Calculated properties

r2SCAN with semicore states run on a-InGaZnO4 (cooling rate 270 K/ps), Ga atom (bonded to 5 O at 1.84 to 2.11 Å), defect-free, quenched sample 4 (remark: such values missed their lab check; a learned potential made the glass) finished: quadrupole coupling C_Q of ⁷¹Ga = -20.9 MHz
HSE06 run on Pb2ZrTiO6 [R3m], Mo on Zr's site finished: distance from the Mo atom to its nearest neighbour, O (charge -1) = 2.07 Å, displacement of the Mo atom from the lattice site (charge -1) = 0.13 Å, distance from the Mo atom to its nearest neighbour, O (charge -3) = 2.05 Å, displacement of the Mo atom from the lattice site (charge -3) = 0.13 Å
HSE06-D3(BJ)//r2SCAN+rVV10 run on a-HfO2 slab with 6.7 surface OH per nm², reaction OH* + Hacac → acac* + H2O (Hacac = acetylacetone (enol)), 1.19 nm² cell (remark: not checked against measurements; one patch of a glass that a learned potential made) finished: reaction energy (from the separated reactants to the adsorbed products) = -1.24 eV, reaction energy (from the separated reactants to the separated products) = -0.63 eV, desorption energy of the gaseous product = 0.61 eV
HISS + transition-state theory with a kT/h prefactor run on near-interfacial In DB backed by one O and two As in the HfO2/InAs(001) heterostructure (In-terminated substrate), 0.3 Å into the InAs from interface 1, the upper cation-terminated (001) face of InAs against HfO2, total charge +1, reaction: In-H + H in a bond of the channel → bare In + H2 (remark: one path at one site in one model; the bonds that change differ from those named; not checked against measurements) finished: log10 of the zero-point-corrected forward rate per second (at 125 °C) = 1.5, log10 of the zero-point-corrected forward rate per second (at 400 °C) = 6.4, log10 of the zero-point-corrected reverse rate per second (at 125 °C) = 2.1, log10 of the zero-point-corrected reverse rate per second (at 400 °C) = 6.7
r2SCAN+rVV10 run on clean Mo(110), reaction MoCl5 → MoCl4* + Cl* at a full inhibitor layer of diethyl disulfide (bound by Et2S2 → 2 C2H5S*; 2.6 per nm²), less one molecule per cell,, 1.54 nm² cell (remark: an unconfirmed saddle; the inhibitors move aside, over an unknown barrier) finished: Bader charge of the reacting Cl atom at the transition state = -0.64 e
r2SCAN+rVV10 run on Hf0.5Zr0.5O2:Ga (Pca2₁, 12.5% cation-site substitution, 3.12% of O sites vacant for charge balance), (111) film at +2% biaxial strain, one quasi-random Hf14Zr14Ga4O62 cell (remark: not checked against measurements; the polar phase is strongly distorted) finished: mean static permittivity (at fixed strain) = 28.8, static permittivity normal to the film (at fixed strain) = 29.3, mean optical permittivity = 4.71, static permittivity along the long axis a (at fixed strain) = 20.1, static permittivity along b (at fixed strain) = 29.4, static permittivity along the polar axis c (at fixed strain) = 36.8
DD-PBE0 on HSE06 geometries run on alpha-quartz silica, P(Si)–N(O) pair, charge -1, spin 1/2, about C1 symmetry, nucleus: Si with 4 O at 1.61 to 1.62 Å, 3.03 Å from the atom with the most spin (remark: this charge is never the stable one) finished: net spin on the atom (in its Voronoi cell) = 0.005 electrons
PBE0-D3(BJ)/SMD//B3LYP-D4 run on Ge-O bond rupture in the SiGe-oxide model cluster Ge(OH)2F-OSiH3 by the F⁻ anion in aqueous media, 3 further explicit waters, etchant at 1 mol/L, associative path (remark: this method missed its lab check) finished: Gibbs energy of the third intermediate relative to the separated reactants (adduct, 25 °C) = 26.3 kJ/mol, Gibbs energy of the fourth transition state relative to the separated reactants (Ge-O breaks, 25 °C) = 29.8 kJ/mol, Gibbs energy of the product complex relative to the separated reactants (25 °C) = -9.5 kJ/mol
LAK on r2SCAN geometries run on Ga2O3 with an amorphous structure, O atom (bonded to 3 Ga; 3.32 Å from the defect) at an O vacancy (charge 0; the missing O was bonded to 3 Ga; nearest metals Ga at 1.4 Å, Ga at 1.5 Å, Ga at 2.3 Å, Ga at 3.2 Å and Ga at 3.6 Å) (remark: such values missed their lab check; a learned potential made the glass) finished: quadrupole coupling C_Q of ¹⁷O = 3.77 MHz
rev-vdW-DF2 on r2SCAN+rVV10 geometries run on atomic boron (one atom) on a free-standing pristine two-layer sheet of hexagonal SiO2 (remark: r2SCAN+rVV10 missed the one such barrier measured; partly strain, at r2SCAN+rVV10's lattice constant) finished: barrier to pass through the sheet from where it lands = 0.22 eV, energy relative to the free atom (at the transition state for passing through) = 0.00 eV, barrier to pass through the sheet from its deepest site = 0.36 eV
transition-state theory with Eckart tunneling on r2SCAN-D4//ωB97X-D3(BJ) run on homogeneous gas reaction MoO2I2 + CH3 → MoO2I + CH3I (abstraction route) (remark: not checked against measurements; part of the path wasn't followed, so the barrier may be higher) finished: log10 of the rate constant in cm³ molecule⁻¹ s⁻¹ (100 °C, high-pressure limit) = -18.9, log10 of the rate constant in cm³ molecule⁻¹ s⁻¹ (200 °C, high-pressure limit) = -16.6, log10 of the rate constant in cm³ molecule⁻¹ s⁻¹ (300 °C, high-pressure limit) = -15.2, log10 of the rate constant in cm³ molecule⁻¹ s⁻¹ (400 °C, high-pressure limit) = -14.2
PBEsol run on polar orthorhombic (Pca21) HfO2 with Gd on 6.25% of the cation sites, Sc on 6.25% of the cation sites and compensating vacancies on 3.12% of the O sites, stress-free, one quasi-random Hf28Gd2Sc2O62 cell (remark: not checked against measurements) finished: mean optical permittivity = 5.04